Calculated properties

| crystal | case | functional | remark | change from the bulk in the spacing between cation layers 3 and 4 (counted from the polarization's positive face) [%] | change from the bulk in the spacing between cation layers 4 and 5 (counted from the polarization's positive face) [%] | change from the bulk in the spacing between cation layers 5 and 6 (counted from the polarization's positive face) [%] |
|---|---|---|---|---|---|---|
| a free-standing (001) film of 6 cation layers cut from polar orthorhombic (Pca21) Hf0.5Zr0.5O2 | polar axis c, Hf and Zr in alternate planes, 1×2 cell, with 1 × (F⁻ added on the positive face and O replaced by F on the negative face) per 53 Å² cell | r²SCAN+rVV10 | not checked against measurements | 0.5 | 1.9 | 0.2 |